We ran HISS on an As vacancy near the interface of Al<sub>2</sub>O<sub>3</sub> on cation-terminated In<sub>0.5</sub>Ga<sub>0.5</sub>As(001) (7.9 Å into the In0.5Ga0.5As from interface 2, the lower cation-terminated (001) face of In0.5Ga0.5As against Al2O3, at a site bonded to 2 Ga + 2 In, Fermi level at the VBM of In0.5Ga0.5As, against grey As) (remark: one site in one model; not checked against measurements) and found that its E<sub>f</sub> (q = +3) is 2.72 eV, its E<sub>f</sub> (q = +2) is 2.85 eV, its E<sub>f</sub> (q = +1) is 2.43 eV, its E<sub>f</sub> (q = 0) is 3.42 eV and its E<sub>f</sub> (q = -1) is 4.32 eV. We ran RPBE//rev-vdW-DF2 on Ta(N(CH3)2)2(NH2) adsorbed on N-terminated ε-TaN(10-11) (remark: the same calculation in rev-vdW-DF2 missed its lab check) and found that its ΔE<sub>form</sub> (ref. Ta(s), CH<sub>4</sub>(g), NH<sub>3</sub>(g), H<sub>2</sub>(g)) is 2.37 eV. When a self-trapped-hole peroxide center with net charge +2 in amorphous In-Ga mixed oxide ([In]:[Ga] = 1:2) (localized within a few Å of an O site at the valence band maximum, originally coordinated by one Ga (1.80 Å) and two In (2.13, 2.20 Å), Fermi level at the CBM, referenced to the defect-free film) is calculated with r2SCAN meta-GGA (remark: a learned potential made the glass; not checked against measurements, and a related check on crystals missed; one site in one model), the E<sub>f</sub> (q = +2) is 2.96 eV. When N on O's site in amorphous In-Ga oxide (In:Ga = 1:5) (at an O site originally bonded to Ga at 1.84 Å, Ga at 1.90 Å, Ga at 1.98 Å, Fermi level at the conduction band minimum, against ½N2 and ½O2) is calculated with r2SCAN meta-GGA (remark: a learned potential made the glass; not checked against measurements, and a related check on crystals missed; one site in one model; includes a lasting rearrangement of the glass), the E<sub>f</sub> (q = -1) is 3.65 eV. We ran HSE06+D3(BJ) on H at an interstitial site near the interface between the MoS<sub>2</sub> monolayer and its amorphous HfO<sub>2</sub> overlayer (0.2 Å into the amorphous HfO2 from interface 1, bonded to 1 O at charge +1, bonded to 1 Hf at charge -1, Fermi level at the VBM of monolayer MoS2, against H2 molecules) (remark: one site in one model; not checked against measurements) and found that its E<sub>f</sub> (q = +1) is -2.65 eV and its E<sub>f</sub> (q = -1) is 2.82 eV. When SiIN(CH<sub>3</sub>)<sub>2</sub> on a C54 TiSi<sub>2</sub>(131) surface terminated by both Si and Ti atoms (indexed with a < b < c) is calculated with RPBE//rev-vdW-DF2 (remark: the same calculation in rev-vdW-DF2 missed its lab check; a bond is so stretched that an adsorbate may be little more than its pieces; some starts fell apart, so it may be short-lived), the formation energy w.r.t. CH<sub>4</sub>(g), NH<sub>3</sub>(g), SiH<sub>4</sub>(g), HI(g) and H<sub>2</sub>(g) is -0.11 eV. We ran optB88-vdW//rev-vdW-DF2 on TiNF adsorbed on the N/Ti-terminated TiN(100) surface (remark: the same calculation in rev-vdW-DF2 missed its lab check) and found that its ΔE<sub>form</sub> (ref. Ti(s), HF(g), NH<sub>3</sub>(g), H<sub>2</sub>(g)) is -1.89 eV. When N on O's site in amorphous In-Ga-Zn oxide (In:Ga:Zn = 1:3:2) (mean over 3 sites with 3 Ga around the defect's anion, Fermi level at the conduction band minimum, against ½N2 and ½O2) is calculated with HSE06 hybrid DFT (remark: a learned potential made the glass; not checked against measurements, and a related check on crystals missed; a single hole may be bound too weakly), the E<sub>f</sub> (q = 0) is 4.69 eV. When F_O in amorphous In-Ga-Zn-O (In:Ga:Zn = 4:1:1) (O site, original bond lengths Ga–O 1.98 Å, Zn–O 2.05 Å, In–O 2.11 and 2.21 Å, E<sub>F</sub> at the CBM, referenced to ½F<sub>2</sub> and ½O<sub>2</sub>) is calculated with HSE06 (relaxed in HSE06) (remark: a learned potential made the glass; not checked against measurements; one site in one model; may include the glass's own relaxation), the E<sub>f</sub> (q = +1) is -1.05 eV and the E<sub>f</sub> (q = -1) is 0.46 eV. We ran DD-PBE0 on O interstitial in amorphous In-Ga-Zn-O (In:Ga:Zn = 1:2:1) (at a site where it rests at charge 0 as a peroxide ion, with O bonded to Ga at 1.97 Å, Zn at 2.06 Å, and O bonded to In at 2.15 Å, In at 2.16 Å, Fermi level at the conduction band minimum, against ½O2) (remark: a learned potential made the glass; not checked against measurements, and a related check on crystals missed; one site in one model) and found that its E<sub>f</sub> (q = 0) is 0.68 eV and its E<sub>f</sub> (q = -2) is -1.85 eV. When N(CH3)2 adsorbed on Mo(110) is calculated with optB88-vdW//rev-vdW-DF2 (remark: the same calculation in rev-vdW-DF2 missed its lab check), the formation energy E<sub>f</sub> with respect to gaseous CH<sub>4</sub>, NH<sub>3</sub> and H<sub>2</sub> is 0.49 eV. When N_O in amorphous In-Ga-Zn-O (In:Ga:Zn = 3:1:2) (O site with d(O–Ga) = 1.85 Å, d(O–Zn) = 2.02, 2.05 Å and d(O–In) = 2.11 Å in the defect-free cell, ε<sub>F</sub> at CBM, μ = ½E(N<sub>2</sub>) and ½E(O<sub>2</sub>)) is calculated with DD-PBE0 (remark: a learned potential made the glass; not checked against measurements, and a related check on crystals missed; one site in one model; includes a lasting rearrangement of the glass), the E<sub>f</sub> (q = +1) is 5.40 eV.